{"formula": "gaseous SnH3(SiMe3)", "case": "name: trihydrido(trimethylsilyl)tin", "xc": "ωB97X-D3(BJ)", "vibrational zero-point energy [eV]": 3.602}
{"formula": "amorphous In-Ga-Zn-O (In:Ga:Zn = 2:1:1)", "case": "Zn atom (bonded to 4 O; 3.15 Å from the defect) at an O vacancy holding two H (charge 0; as two H on metals; the missing O was bonded to 4 In; nearest metals In at 1.9 Å, In at 2.4 Å, In at 2.6 Å, In at 3.5 Å and In at 3.6 Å)", "xc": "r2SCAN meta-GGA", "remark": "not checked against measurements; a learned potential made the glass; includes a lasting rearrangement of the glass; with the core hole its sign may differ", "initial-state Zn 1s core-level shift (CLS) from the mean Zn binding energy in the defect-free film [eV]": -0.01, "ΔEB(Zn 1s, initial state) with respect to the same site in the defect-free cell [eV]": -0.09}
{"formula": "vacancy of S beside a vacancy of S in the same plane in free-standing monolayer MoSSe (Janus 2H)", "xc": "HSE06 hybrid DFT", "remark": "the same atoms are lower as another defect; not checked against measurements", "binding energy for neutral pair from neutral constituents (isolated defects minus complex) [eV]": 0.04}
{"formula": "hexagonal Ti₅Si₃", "sg": "P6₃/mcm", "case": "hop of a host Ti atom into an adjacent Ti vacancy, Ti(6g) → equivalent site, jump length 3.16 Å, fractional displacement (0, 0.25, 0.5)", "xc": "DFT (PBEsol)", "remark": "not checked against measurements; not relaxed in its magnetic state", "energy barrier Eb [eV]": 2.06}
{"formula": "interstitial H in amorphous In-Ga-Zn oxide (In:Ga:Zn = 5:1:3)", "case": "168-atom sample no. 3, Fermi level at the conduction band minimum, against ½H2", "xc": "HSE06 hybrid DFT", "remark": "a learned potential made the glass; the activation energy is too high, to judge by measurements", "sum of the lowest formation energy and the long-range migration barrier, charge +1 [eV]": 0.01}
{"formula": "SiO2 on Si(111)", "case": "Si atom (bonded to 3 O at 1.62 to 1.64 Å and 1 Si at 2.45 Å; 1.3 Å from the defect's centre; 6.1 Å into the amorphous SiO2 from the interface) at an O vacancy (charge 0; 5.6 Å into the amorphous SiO2 from the interface) in a stack", "xc": "r2SCAN ΔSCF on HSE06 geometries", "remark": "atoms' shifts narrowly missed their lab check; one small model of the interface; the frozen core made Si's shifts 12% too large in test molecules; includes this model's interface dipole", "BE(Si 2p) − mean BE(Si 2p inside defect-free Si) [eV]": 3.05}
{"formula": "the reaction HfCpN* → HfN* + (Cp)* on Hf/N-terminated HfN(100)", "xc": "RPBE//rev-vdW-DF2", "remark": "the program warned about an electronic state; DFT didn't follow the whole path", "intrinsic activation energy of the surface step, from the adsorbed reactant [eV]": 1.25}
{"formula": "MgAl2O4 spinel", "sg": "Fd-3m", "case": "Ba on Mg's site, with the pure elements as reservoirs", "xc": "HSE06 hybrid DFT", "remark": "not checked against measurements", "formation energy for EF in the middle of the band gap [eV]": 4.04, "stable charge state q at midgap EF [e]": 0.00, "defect formation energy of the +2 charge state for EF at the valence band edge [eV]": 2.48, "defect formation energy of the +1 charge state for EF at the valence band edge [eV]": 3.25, "defect formation energy of the 0 charge state for EF at the valence band edge [eV]": 4.04}
{"formula": "isolated K atom on suspended single-layer h-BN with a V_B defect whose 3 nearest-neighbour atoms are replaced by O", "case": "landing site, 71 atoms in the sheet supercell", "xc": "HSE06+rVV10 on r2SCAN+rVV10 geometries", "HOMO energy referenced to vacuum at the atom-bearing face [eV]": -2.47, "ε_LUMO relative to E_vac on the atom's side [eV]": -1.84}
{"formula": "α-cristobalite SiO2(101) with 4.9 single silanols per nm²", "case": "etch step (*O)2SiF2 + PF3(g) → (*O)SiF3 + *OPF2 (PF3 breaking the Si-O back bond; once the site has reacted with 1 HF), 1.63 nm² cell", "xc": "r2SCAN+rVV10", "remark": "not checked against measurements", "pre-reaction adsorption energy (negative = favorable) [eV]": -0.31, "ΔE (separated reactants → product) [eV]": 0.29, "ΔEr for the best of the sites examined (separated reactants to product) [eV]": 0.00}
{"formula": "Ir(111) slab with a p(2×2) array of O adatoms in threefold fcc positions (¼ monolayer)", "case": "C atom (in C5H5Ru; bonded to H, 2 C and Ru; one of 5 alike) of the adsorbed product of the step RuCp2 → Ru(C5H5)* + C5H5*, surface concentration Γ = 0.98 nm⁻²", "xc": "r2SCAN ΔSCF on r2SCAN+rVV10 geometries", "remark": "its lab check passed, but had no case like this; the product may have lower forms", "C 1s binding energy (referenced to the Fermi level, calibrated to one measured line) [eV]": 284.40}
{"formula": "amorphous In-Ga-Zn-O (In:Ga:Zn = 3:2:1)", "case": "Ga atom (bonded to 4 O; 3.93 Å from the defect) (the higher in shift of 2 such) at an O vacancy holding one H (charge +1; as H on metal; the missing O was bonded to 3 In and 1 Ga; nearest metals Ga at 2.1 Å, In at 2.2 Å, In at 2.3 Å, In at 2.6 Å and Zn at 3.6 Å)", "xc": "r2SCAN meta-GGA", "remark": "not checked against measurements; a learned potential made the glass; without the cell's charged background, about 0.2 eV higher per unit of positive charge; with the core hole its sign may differ", "initial-state Ga 1s core-level shift (CLS) from the mean Ga binding energy in the defect-free film [eV]": 0.19, "ΔEB(Ga 1s, initial state) with respect to the same site in the defect-free cell [eV]": 0.13}
{"formula": "OH-terminated amorphous HfO₂ (6.7 OH nm⁻²)", "case": "Xe atom (no bond to the surface) of reacted XeF2 (split into Xe (with no bond to the surface) and 2 × F (on Hf)), surface concentration Γ = 0.84 nm⁻²", "xc": "HSE06 ΔSCF on r2SCAN+rVV10 geometries", "remark": "its lab check passed, but had no case like this; one small patch, and a learned potential made the glass; other products may be lower", "Xe 3d5/2 XPS peak position on a binding-energy scale zeroed at the adsorbate-free surface's vacuum level and calibrated with one measured line [eV]": 674.60}
{"formula": "substitutional aluminum (Al_In) with additional hydrogen near the a-HfO₂/a-In₃GaZn₂O₈ heterointerface", "case": "3.3 Å into the a-In₃GaZn₂O₈ from interface 1", "xc": "HSE06 hybrid DFT", "remark": "one site in one model; not checked against measurements", "H binding energy relative to interstitial H 6.3 Å into a-In₃GaZn₂O₈, positive if bound, EF at midgap of a-In₃GaZn₂O₈ [eV]": -0.24, "binding energy of H relative to interstitial H at 6.3 Å into the amorphous In₃GaZn₂O₈, positive for bound, EF at the a-In₃GaZn₂O₈ CBM [eV]": -0.24}
{"formula": "isolated system of one neutral iron atom and one neutral iodine atom", "case": "lowest state found, E(AB) − E(A) − E(B)", "xc": "scalar-relativistic Hartree-Fock", "remark": "not checked against measurements", "interaction energy at a separation of 0.3 Å [eV]": 8585.1, "interaction energy at a separation of 0.35 Å [eV]": 5806.0, "interaction energy at a separation of 0.4 Å [eV]": 4071.3, "interaction energy at a separation of 0.45 Å [eV]": 2934.1, "interaction energy at a separation of 0.5 Å [eV]": 2108.3, "interaction energy at a separation of 0.6 Å [eV]": 1134.8}
{"formula": "V", "sg": "Im-3m", "case": "interstitial N, most stable site, N next to 6 V, N taken from NH3 with release of H2", "xc": "PBEsol on rescaled r2SCAN geometries", "remark": "the same calculation in r2SCAN missed its lab check on heats of solution; run without spin, though r2SCAN would give the crystal moments", "solution energy without ZPE correction [eV]": -2.01, "solution energy including r2SCAN zero-point energy [eV]": -2.41}
{"formula": "bare, unpassivated (001) surface of the C54 polymorph of TiSi₂", "case": "Hf atom (bonded to 3 N and 2 C, and to 2 Si of the surface) of intact adsorbed HfCp(NMe2)3, surface concentration Γ = 0.64 nm⁻²", "xc": "PBEsol ΔSCF on r2SCAN+rVV10 geometries", "remark": "its lab check passed, but had no case like this; the thin slab distorts; the surface is metastable, as it has a lower form; partly dissociated, with a bond stretched by over 18%; its calibration, in a metal, may not carry over; less sure for a transition metal in a compound", "Hf 4f7/2 binding energy (referenced to the Fermi level, calibrated to one measured line) [eV]": 15.35}
{"formula": "the intermediate in the aqueous cleavage of the Si-C bond of SiF3-CH3 (a cluster model of a low-k organosilicate) by F⁻", "case": "no further explicit waters, etchant at 1 mol/L, associative path; at this point: adduct", "xc": "B3LYP-D4/C-PCM", "Si-C bond distance (bond to the leaving group) [angstrom]": 1.865}
{"formula": "reaction Mo(acac)* → Mo* + acac* on Mo(111)", "case": "acac: acetylacetonate", "xc": "harmonic transition-state theory on r2SCAN+rVV10//rev-vdW-DF2", "remark": "the same calculation in rev-vdW-DF2 missed its lab check on barriers; the barrier may be too low, as DFT didn't follow the whole path; an earlier saddle may be higher; the saddle is mainly another motion than the bond's breaking", "200 °C forward rate constant, log10(k/s⁻¹)": 3.3, "300 °C forward rate constant, log10(k/s⁻¹)": 5.1, "400 °C forward rate constant, log10(k/s⁻¹)": 6.3, "log₁₀(k_−1/s⁻¹), reverse step, per site with θ = 1 for each reacting adsorbate, T = 300 °C": 4.4}
{"formula": "monoclinic AlCu", "sg": "C2/m", "case": "Cu-on-Al antisite defect (Cu_{Al}), Al site, Wyckoff position 4i, nearest neighbor Cu at 2.50 Å, β = 125°", "xc": "r2SCAN + dilute-defect thermodynamics", "remark": "not checked against measurements", "low-temperature effective formation energy at exact stoichiometry [eV]": 1.00}
{"formula": "a free-standing (001) film of 6 cation layers cut from brookite (Pbca) TiO2", "case": "indexed on a 9.2 × 5.4 × 5.1 Å cell, with 1 NH3 taken up on each face per 50 Å² cell", "xc": "PBEsol on r2SCAN+rVV10 geometries", "remark": "not checked against measurements", "surface energy (mean of both faces, relative to the crystal and free NH3 at 0 K) [J/m2]": 0.7, "adsorption energy per NH₃ relative to the bare film (negative if favorable) [eV]": -0.985}
{"formula": "amorphous In-Ga-Zn-O (In:Ga:Zn = 2:1:3)", "case": "Ga atom (bonded to 4 O; to 5 O without the defect; 3.83 Å from the defect) at interstitial H (charge -1; as a hydroxyl; nearest metals Zn at 2.5 Å, Zn at 2.5 Å, Zn at 2.6 Å, In at 2.7 Å and In at 2.7 Å)", "xc": "LAK on r2SCAN geometries", "remark": "such values missed their lab check; a learned potential made the glass; metals trap two of the electrons, and in HSE06 such forms are almost never as stable as charge +1; includes a lasting rearrangement of the glass", "C_Q (e²qQ/h) of ⁷¹Ga [MHz]": -23.5}
{"formula": "the gas-phase oxidative addition Pt(CH3)2(cod) + NH3 → PtH(CH3)2(NH2)(cod)", "case": "cod: 1,5-cyclooctadiene", "xc": "ωB97X-D3(BJ)", "remark": "the path may end in a higher isomer of the product", "molar reaction entropy ΔrS at T = 298 K and p = 1 bar [J/(mol K)]": -150.8, "zero-point vibrational energy contribution to the heat of reaction [kJ/mol]": 7.6}
{"formula": "Sn_Se defect in a free-standing 2H-WSe₂ monolayer", "xc": "HSE06 hybrid DFT", "remark": "such values missed their lab check", "(+/0) thermodynamic transition level above the valence band edge [eV]": 0.18, "(+/0) thermodynamic transition level below the conduction band edge [eV]": 1.89, "ε(+1/0) vs. vacuum [eV]": -5.29, "(0/-) thermodynamic transition level above the valence band edge [eV]": 1.27, "(0/-) thermodynamic transition level below the conduction band edge [eV]": 0.80, "ε(0/-1) vs. vacuum [eV]": -4.20}